{"compound": "C7H5P", "space_group": "Pc", "system": "on the lattice of C7H5As", "method": "r2SCAN+D3(BJ)", "remark": "doubtful", "harmonic mean of the directional hole effective masses [m₀]": 3.096}
{"compound": "GaAlSe3", "space_group": "Cmc21", "system": "-1% uniaxial strain along [001]", "method": "rev-vdW-DF2", "harmonic mean of the directional hole effective masses [m₀]": 0.627, "strain energy per atom [meV per atom]": 0.847, "axial stress under uniaxial loading (tensile positive) [GPa]": -1.112}
{"compound": "S4 Sc1 Tl2 Y1", "space_group": "P2/m", "method": "mBJ", "harmonic mean of the directional hole effective masses [m₀]": 0.391}
{"compound": "B1 Te1", "space_group": "Fmm2", "system": "+3.38% shear strain between [010] and [100]", "method": "r2SCAN+rVV10", "remark": "doubtful", "harmonic mean of the directional hole effective masses [m₀]": 0.278}